ZnB6N6 (P-62m, hexagonal) by r2SCANh => formation energy -1.21 eV/atom
CsCu5AuP2 (P4/mmm, tetragonal) by r2SCAN => shear modulus 18 GPa, Young's modulus 47 GPa
ZrAu (111) surface (P4/nmm, tetragonal) by LDA => work function 4.16 eV
RbZrTi4NbSi10As2 (Pmmn, orthorhombic) by r2SCAN => volume 17.0 Å³/atom
lithium tetrasilicate (Li2Si4O9) (Ccc2, orthorhombic) by r2SCAN => shear modulus 43 GPa, Young's modulus 105 GPa
Sc3InN2 (P63/mmc) by r2SCAN => density 5.08 g/cm³, energy above competing phases 6 meV/atom, cohesive energy 5.65 eV/atom, states at Fermi level 0.34 per eV per atom
pyrochlore yttrium hafnate (Fd-3m, cubic) by r2SCAN+U => bulk modulus 182 GPa
Be2AlSbTe2 (100) surface (Imm2, orthorhombic) by r2SCAN+rVV10 => surface energy 0.51 J/m2
Ta6In3C4 (R3m), (0001) surface by RPBE => adsorption energy of CO by RPBE -0.07 eV
Bi3SbSe6 (P21/m, monoclinic) by r2SCAN+rVV10, harmonic => lowest optical phonon at Γ (negative if imaginary) by r2SCAN 15 cm⁻¹, highest phonon at Γ without the LO shift by r2SCAN 205 cm⁻¹, lowest phonon among the waves that double the cell (negative if imaginary) by r2SCAN 8 cm⁻¹, most imaginary phonon (negative, or 0 if there is none) by r2SCAN 0 cm⁻¹, top of the phonon spectrum by r2SCAN 208 cm⁻¹, mean phonon frequency by r2SCAN 105 cm⁻¹
CuAlBO4 (112) surface (Pnma, orthorhombic) by r2SCAN+U => surface energy 1.27 J/m2
layered lithium niobite by the study of doping limits (r2SCAN, against HSE06's band edges) => n-type doping limit below the conduction-band bottom 0.43 eV